rhombohedral NiCu2Al [R3m], (11-20) surface, 5.2 Å slab / r2SCAN meta-GGA / density of states within about 0.2 eV of the Fermi level: 0.534 states/eV per atom
Ca2Cu3InGa4 [P-4m2], neutral Ga-on-Ca antisite, 30-atom cell, from the pure elements / HSE06 hybrid DFT (remark: doubtful: it includes the strain energy of another functional's geometry) / defect formation energy: 1.8 eV
tetragonal Ir2Ni [I4/mmm], (001) surface, 21.6 Å slab / WC / density of states within about 0.2 eV of the Fermi level: 1.387 states/eV per atom
tetragonal IrCoGa2 [P4/mmm], (110) surface, 4.2 Å slab / DFT-LDA (remark: doubtful: it includes the strain energy of another functional's geometry) / surface energy: 2.2 J/m2
Sr2PtAl [R3m] / DFT (PBEsol) / energy of formation: -0.6 eV/atom
Ca2MgPt4Al3 [P-4m2], Li substituting for Mg, 1 in 4 / r2SCAN+D3(BJ)-ATM+SOC / substitution energy: 0.3 eV
Ag2AlBO4 [I-4], (100) surface, 12.0 Å film / DFT-LDA (remark: doubtful: it includes the strain energy of another functional's geometry) / surface energy: 1.6 J/m2
tetragonal MgSc2Mn [P4/mmm] / DFT (PBEsol) / density of states within about 0.4 eV of the Fermi level: 0.999 states/eV per atom / spin polarisation near the Fermi level: -39.73 % / largest spin moment on one atom: 1.110 μB
rhombohedral In5NP3As [R3m], (11-20) surface, 6.1 Å slab / DFT (PBEsol) / electron affinity: 4.4 eV
tetragonal FeCo2Pt3Ni2 [P4mm], (110) surface, 9.4 Å slab / SOGGA (remark: doubtful: it includes the strain energy of another functional's geometry) / surface energy: 2.6 J/m2
trigonal LiTl2TiCl6 [P-3m1], (10-10) surface, 17.8 Å slab / r2SCAN meta-GGA / electron affinity: 4.0 eV
rhombohedral K4CdCl6 [R-3c], neutral vacant K site (Va_{K}) (6-fold site), pure-element reservoirs, 44-atom supercell / r2SCAN meta-GGA / defect formation energy: 5.5 eV
tetragonal Fe2CoB2 [P4/mbm] / HSE06 hybrid DFT / net moment: 1.3 μB/atom
Sr2Sb2O7 weberite, neutral vacant O site (Va_{O}) (site 1 of 3), periodic cell with 44 atoms / HSE06 hybrid DFT / calculated widest gap near the Fermi level: 1.719 eV / calculated gap between filled and empty levels: 1.719 eV; vs observed: undoped Sr2Sb2O7 (weberite, Imma): band gap 4.0 eV
orthorhombic Cs2Ni3S4 [Fmmm], (110) surface, 5.0 Å slab / DFT (PBEsol) / net moment: 0.2 μB/atom
orthorhombic FeCo3Pd3 [Imm2] / HSE06 hybrid DFT / net moment: 1.5 μB/atom